{"compound": "Sr4Co9In13", "space_group": "P-6m2", "method": "DFT (PBE)", "largest spin moment on one atom [μB]": 1.100}
{"compound": "Pt4S3Se3Te2", "space_group": "Pm", "system": "+0.8% uniaxial strain along [010]", "method": "r2SCAN meta-GGA", "density of states within about 0.4 eV of the Fermi level [states/eV per atom]": 0.189}
{"compound": "InB4N5", "space_group": "R3m", "method": "MACE-MPA-0 (machine-learned potential)", "remark": "doubtful: it relaxed to a cell whose proportions differ from the given one's by over 8%", "elastic constant C44 [GPa]": 114.8, "Poisson's ratio (Hill average)": 0.267, "longitudinal speed of sound in a polycrystal [km/s]": 9.663, "transverse speed of sound in a polycrystal [km/s]": 5.451, "elastic Debye temperature [K]": 916.9}
{"compound": "stishovite (SiO2)", "space_group": "P42/mnm", "method": "DFT-LDA", "energy relative to the P6422 structure [meV/atom]": -7.35}
{"compound": "Ga2TeSe", "system": "sheet", "method": "DFT (PBEsol)", "remark": "doubtful", "electron affinity [eV]": 4.17}
{"compound": "AgCuSn", "space_group": "I4mm", "method": "DFT (PBE)", "density of states within about 0.2 eV of the Fermi level [states/eV per atom]": 0.294, "mean Fermi velocity [10⁵ m/s]": 10.40}
{"compound": "shandite Co3InSnS2", "method": "DFT (PBE)", "volume [Å³/atom]": 15.8}
{"compound": "NaAuC2N2", "space_group": "R-3", "system": "at a pressure of 2.5 GPa", "method": "r2SCAN meta-GGA", "remark": "doubtful", "hole mass (harmonic mean over directions) [m_e]": 0.278}
{"compound": "CdGeBr6", "system": "sheet", "method": "HSE06 hybrid DFT", "theoretical band gap [eV]": 2.72}
{"compound": "ZnCd", "space_group": "Fd-3m", "method": "PET-OMat-S (machine-learned potential)", "volume [Å³/atom]": 19.5}
{"compound": "Mn2PCl", "space_group": "Cm", "method": "r2SCAN meta-GGA", "net moment [μB/atom]": 0.00}
{"compound": "NbMo3", "space_group": "R-3m", "method": "PET-OMAD-S (machine-learned potential)", "elastic constant C44 [GPa]": 97.86, "Poisson's ratio (Hill average)": 0.345, "longitudinal speed of sound in a polycrystal [km/s]": 5.848, "transverse speed of sound in a polycrystal [km/s]": 2.847, "elastic Debye temperature [K]": 379.4}
{"compound": "hexagonal close-packed Ir", "system": "at a pressure of 5 GPa", "method": "GFN1-xTB (tight binding)", "lowest optical phonon at the zone centre (negative if imaginary) [cm⁻¹]": 69.84}
{"compound": "BaSrTi2O6", "space_group": "P4/mmm", "system": "+2.4% biaxial strain in the (100) plane", "method": "rigid-ion Morse (force field)", "energy relative to the unstrained cell [meV/atom]": 9.349, "mean in-plane stress, positive in tension [GPa]": 4.849}
{"compound": "ordered Mg0.6Cd0.4O", "space_group": "Immm", "system": "biaxially strained by +3% in the (001) plane", "method": "MACE-MPA-0+D3(BJ) (machine-learned potential)", "volume [Å³/atom]": 11.4}
{"compound": "TaMoAs2Cl2", "space_group": "P-6m2", "method": "PBE+D3(BJ)", "energy of formation [eV/atom]": -0.43}